Ge(100)-(2×1), with one H on each dimer atom, etch step I(g) → I (on its neighbour Ge), with the surface's Ge-Ge (the named bond) parted, and Ge-H formed (the first reaction of I• near the Ge-Ge dimer bond of (*Ge)2(*GeH)GeI), 1.28 nm² cell; HSE06-D3(BJ)//r2SCAN+rVV10 with a ωB97M-V cluster correction (remark: not checked against measurements; its electronic state is in doubt; without the halogen atom's spin-orbit coupling); reaction energy relative to the separated reactants -0.82 eV
breakup of surface-bound SiBr2 into an adsorbed SiBr fragment and one bromine adatom on the scandium/silicon-terminated (010) face of ScSi (c the shortest axis, b the longest); r2SCAN+rVV10//rev-vdW-DF2 (remark: not checked against measurements; an adsorbate has partly split); ΔE_rxn (species adsorbed separately) -1.47 eV
reaction Ti(N(CH3)2)3(Cp)* + H* → Ti(N(CH3)2)3* + CpH* on Si-terminated TiSi(210) (axes b < c < a); optB88-vdW//rev-vdW-DF2 (remark: this method puts whole depositions too far uphill); ΔE_rxn (species adsorbed separately) -0.83 eV
the reaction HCO* → CH* + O* on Si/Ti-terminated Ti5Si3(0001); r2SCAN+rVV10//rev-vdW-DF2 (remark: not checked against measurements; run without spin, with rev-vdW-DF2's change with spin added; the program warned about an electronic state; an adsorbed atom has sunk below the surface); ΔE_rxn (species adsorbed separately) -2.66 eV
rebonded SB-stepped Si(001)-2×1 surface (otherwise bare), reaction Br* + H* → HBr(g) (recombinative desorption) at the two atoms of the upper terrace's last dimer (Si-Br and Si-H), cell cross-section 4.73 nm² parallel to the surface; r2SCAN+rVV10 (remark: not checked against measurements; other bonds change too; the steps were kept buckled, though a level form with spins is lower in some methods); energy change of reaction, final state = separated products 2.87 eV
(10-10) face of α-quartz SiO2 carrying 7.6 vicinal silanol groups per nm², etch step (*O)2SiF2 + HF(g) + NH3(g) → (*O)SiF3 + *OH + NH3(g) (HF breaking the Si-O back bond, with NH3 as the proton's relay; once the site has reacted with 1 HF), computational cell spanning 1.31 nm² in the surface plane; HSE06-D3(BJ)//r2SCAN+rVV10 (remark: not checked against measurements); ΔE (separated reactants → separated products) 0.00 eV; E(separated products) − E(separated reactants) at the best site found -0.48 eV; reaction energy from separated reactants to adsorbed products -0.56 eV
reaction HfHCp(NH)* → HfH(NH)* + (Cp)* on Hf/N-terminated HfN(100); optB88-vdW//rev-vdW-DF2 (remark: this method puts whole depositions too far uphill); ΔE_rxn (species adsorbed separately) 0.90 eV
H-terminated 4H-SiC(0001) (one H per surface Si atom), etch step (*C)3Si• + F2(g) → (*C)3SiF + F(g) (the dangling bond taking F from F2), computational cell spanning 0.98 nm² in the surface plane; rev-vdW-DF2//r2SCAN+rVV10 (remark: not checked against measurements; on the hexagonally stacked one of this polytype's two terraces; other bonds change too); ΔE (separated reactants → separated products) -4.41 eV; reaction energy from separated reactants to adsorbed products -6.87 eV; energy required to desorb the volatile reaction product 2.47 eV
reaction Ir(MeCp)(cod)* → Ir(cyclo[CCH2CH2CHCHCH2CH2CH])(MeCp)* + H* on Ir(111) precovered with 3.7 N per nm², 1.61 nm² cell, cod: 1,5-cyclooctadiene; optB88-vdW//rev-vdW-DF2 (remark: this method puts whole depositions too far uphill; an adsorbate's ring lies on the surface, and has nearly left its metal); ΔE_rxn (species adsorbed separately) -1.69 eV
*Al(CH3)2 + *RuF5 → *Al(CH3)2F + *RuF4 on the mixed Al/Ru-terminated RuAl(110) surface; r2SCAN+rVV10//rev-vdW-DF2 (remark: this method puts whole depositions too far uphill; the energy of spin polarization is rev-vdW-DF2's; the slab's lower magnetic state isn't used); ΔE_rxn (species adsorbed separately) -1.54 eV
Si0.5Ge0.5(100)-(2×1), with one F on each dimer atom, etch step (*Si)SiF3 + *Ge-F → *Si + *Ge + SiF4(g) (SiF4 leaving, with a neighbour's F; once the site has reacted with 2 F2), site with one Si initially bonded to three F (1.56, 1.59, 1.60 Å) and one Si (2.34 Å), cell area 1.22 nm²; r2SCAN+rVV10 (remark: not checked against measurements; one random arrangement of the alloy; the atom is taken from another neighbour than the equation's); reaction energy to separated products at the most favorable site found 0.12 eV
the reaction Ru(acac)2(CO)2* + O* → Ru(acac)2(CO)* + CO2* on Ru(10-11), acac: acetylacetonate; RPBE//rev-vdW-DF2 (remark: this method puts whole depositions too far uphill); ΔE_rxn (species adsorbed separately) 0.39 eV
H scission step SiH2OC(CH3)(CHC(CH3)(O))* → SiHOC(CH3)(CHC(CH3)(O))* + H* on the (100) facet of Rh; RPBE//rev-vdW-DF2 (remark: not checked against measurements); ΔE_rxn (species adsorbed separately) -0.86 eV
bare W(110), reaction NMe2* + H* → HNMe2 (ligand's removal by adsorbed hydrogen; following HNMe2 → NMe2* + H*), 1.13 nm² cell; RPBE//r2SCAN+rVV10 (remark: not checked against measurements; its electronic state is in doubt); ΔE_r to the adsorbed product state, prior to desorption 0.50 eV; E_des (product) 0.54 eV
InGaZnO4 (amorphous), reaction In-O + H2 → In-H + H-O of one molecule with one In-O bond, minimum encountered when sampling such bonds; r2SCAN+rVV10 (remark: this method missed its lab check on reaction energies; a learned potential made the glass; the search is unsure in glasses with a metal; reducing the cations instead may be far more favourable; may be too high, as the bonds picked for it gave no value; includes a lasting rearrangement of the glass); ΔE_rxn (vs. free molecule + empty glass, negative = favourable) -0.14 eV
MoSi2(110) surface step SiF2I(a) → SiF2(a) + I(a) (tetragonal phase, Mo/Si-terminated); optB88-vdW//rev-vdW-DF2 (remark: not checked against measurements); ΔE_rxn (species adsorbed separately) 0.15 eV